Calculations on intermetallic Lu<sub>2</sub>Ni<sub>2</sub>In (space group Cmmm, no. 65) (relaxed using the r2SCAN functional, c the shortest axis and b the longest) with PBEsol + Boltzmann transport with a constant mean free path (remark: the same calculation in r2SCAN missed its lab check; so anisotropic that a polycrystal's value can lie far from the mean) yield a single-band carrier concentration at 295 K from the absolute value of the mean R<sub>H</sub> of 5.64 ×10²² cm⁻³ and a μ<sub>H</sub>(295 K) per nm of mean free path of 0.832 cm²/(V s).
With r2SCAN+SOC + Boltzmann transport with a constant mean free path, we obtain for the lithium magnesium palladium antimonide LiMgPdSb (space group F-43m, no. 216) (geometry optimized at the r²SCAN level) (remark: the same calculation in r2SCAN missed its lab check; the lattice has imaginary phonons at 295 K in one or more functionals) a single-band carrier concentration at 295 K from the absolute value of the mean R<sub>H</sub> of 36.8 ×10²² cm⁻³ and a μ<sub>H</sub>(295 K) per nm of mean free path of 0.0240 cm²/(V s).
Calculations on intermetallic LaHg<sub>3</sub> (space group P6<sub>3</sub>/mmc, no. 194) (geometry optimized at the r²SCAN level) with r2SCAN+SOC + Boltzmann transport with a constant mean free path (remark: the same calculation in r2SCAN missed its lab check; the mean Hall coefficient's sign depends on the scattering that is assumed) yield a single-band carrier concentration at 295 K from the absolute value of the mean R<sub>H</sub> of 8.92 ×10²² cm⁻³ and a μ<sub>H</sub>(295 K) per nm of mean free path of 0.425 cm²/(V s).
Calculations on the rhenium carbide Re<sub>2</sub>C (space group P6<sub>3</sub>/mmc, no. 194) (geometry optimized at the r²SCAN level) with r2SCAN+SOC + Boltzmann transport with a constant mean free path (remark: the same calculation in r2SCAN missed its lab check; so anisotropic that a polycrystal's value can lie far from the mean) yield a single-band carrier concentration at 295 K from the absolute value of the mean R<sub>H</sub> of 16.3 ×10²² cm⁻³ and a μ<sub>H</sub>(295 K) per nm of mean free path of 0.345 cm²/(V s).
Calculations on intermetallic LuZn<sub>2</sub> (space group Imma, no. 74) (relaxed using the r2SCAN functional, a the shortest axis and c the longest) with r2SCAN + Boltzmann transport with a constant mean free path (remark: this method missed its lab check; the bands' parts of the mean Hall coefficient nearly cancel, so unequal scattering could change even its sign) yield a single-band carrier concentration at 295 K from the absolute value of the mean R<sub>H</sub> of 6.31 ×10²² cm⁻³ and a μ<sub>H</sub>(295 K) per nm of mean free path of 0.718 cm²/(V s).
With r2SCAN + Boltzmann transport with a constant mean free path, we obtain for the lanthanum zinc germanide La<sub>2</sub>Zn<sub>3</sub>Ge<sub>6</sub> (space group Cmcm, no. 63) (relaxed using the r2SCAN functional, c the shortest axis and b the longest) (remark: this method missed its lab check; the bands' parts of the mean Hall coefficient nearly cancel, so unequal scattering could change even its sign; so anisotropic that a polycrystal's value can lie far from the mean) a single-band carrier concentration at 295 K from the absolute value of the mean R<sub>H</sub> of 0.674 ×10²² cm⁻³ and a μ<sub>H</sub>(295 K) per nm of mean free path of 2.20 cm²/(V s).
Calculations on the platinum germanide PtGe<sub>2</sub> (space group Pnnm, no. 58) (relaxed using the r2SCAN functional, c the shortest axis and b the longest) with r2SCAN + Boltzmann transport with a constant mean free path (remark: this method missed its lab check) yield a single-band carrier concentration at 295 K from the absolute value of the mean R<sub>H</sub> of 1.11 ×10²² cm⁻³ and a μ<sub>H</sub>(295 K) per nm of mean free path of 3.35 cm²/(V s).
With r2SCAN+SOC + Boltzmann transport with a constant mean free path, we obtain for ZrAs (space group Fm-3m) (r2SCAN structure) (remark: the same calculation in r2SCAN missed its lab check; the lattice has imaginary phonons at 295 K in one or more functionals) a single-band carrier concentration at 295 K from the absolute value of the mean R<sub>H</sub> of 3.19 ×10²² cm⁻³ and a μ<sub>H</sub>(295 K) per nm of mean free path of 1.90 cm²/(V s).
Calculations on the titanium copper silicide TiCuSi (space group Pnma, no. 62) (DFT-r2SCAN optimised structure, b<sub>0</sub> < a<sub>0</sub> < c<sub>0</sub>) with r2SCAN + Boltzmann transport with a constant mean free path (remark: this method missed its lab check) yield a single-band carrier concentration at 295 K from the absolute value of the mean R<sub>H</sub> of 2.24 ×10²² cm⁻³ and a μ<sub>H</sub>(295 K) per nm of mean free path of 1.50 cm²/(V s).
With r2SCAN+SOC + Boltzmann transport with a constant mean free path, we obtain for SrAu2In2 (space group Pnma) (r2SCAN structure, axes b < a < c) (remark: the same calculation in r2SCAN missed its lab check) a single-band carrier concentration at 295 K from the absolute value of the mean R<sub>H</sub> of 16.8 ×10²² cm⁻³ and a μ<sub>H</sub>(295 K) per nm of mean free path of 0.163 cm²/(V s).
Calculations on the tantalum ruthenium boride Ta<sub>3</sub>Ru<sub>5</sub>B<sub>2</sub> (space group P4/mbm, no. 127) (geometry optimized at the r²SCAN level) with r2SCAN + Boltzmann transport with a constant mean free path (remark: this method missed its lab check; so anisotropic that a polycrystal's value can lie far from the mean) yield a single-band carrier concentration at 295 K from the absolute value of the mean R<sub>H</sub> of 0.215 ×10²² cm⁻³.
Calculations on TlSr<sub>2</sub>CaCu<sub>2</sub>O<sub>7</sub> (space group P4/mmm, no. 123) (geometry optimized at the r²SCAN level) with r2SCAN+SOC + Boltzmann transport with a constant mean free path (remark: the same calculation in r2SCAN missed its lab check; so anisotropic that a polycrystal's value can lie far from the mean) yield a single-band carrier concentration at 295 K from the absolute value of the mean R<sub>H</sub> of 0.770 ×10²² cm⁻³ and a μ<sub>H</sub>(295 K) per nm of mean free path of 2.13 cm²/(V s).
With LAK + Boltzmann transport with a constant mean free path, we obtain for CeCo4B4-type LuRh<sub>4</sub>B<sub>4</sub> (geometry optimized at the r²SCAN level) (remark: the same calculation in r2SCAN missed its lab check) a single-band carrier concentration at 295 K from the absolute value of the mean R<sub>H</sub> of 4.68 ×10²² cm⁻³ and a μ<sub>H</sub>(295 K) per nm of mean free path of 0.965 cm²/(V s).
With r2SCAN + Boltzmann transport with a constant mean free path, we obtain for Hf3Cu4Ge2 (space group P-62m) (r2SCAN structure) (remark: this method missed its lab check) a single-band carrier concentration at 295 K from the absolute value of the mean R<sub>H</sub> of 1.43 ×10²² cm⁻³ and a μ<sub>H</sub>(295 K) per nm of mean free path of 1.51 cm²/(V s).